With GGA-PBEsol, we obtain for orthorhombic Sr2Mn2SnGe (space group Imma, no. 74) (remark: not the ground state) an average distance from Ge to its 4 nearest neighbors of 2.532 Å.
With r²SCAN, we obtain for Si6CSn2Ge3 (space group C2) an average distance from Ge to its 4 nearest neighbors of 2.424 Å and an average distance from Sn to its 4 nearest neighbors of 2.556 Å.
Calculations on monoclinic Sr2SiGeO6 (space group P2_1, no. 4) with r²SCAN yield an average distance from Ge to its 4 nearest neighbors of 1.759 Å.
With r²SCAN, we obtain for GeO2 (space group C2) an average distance from Ge to its 4 nearest neighbors of 1.743 Å.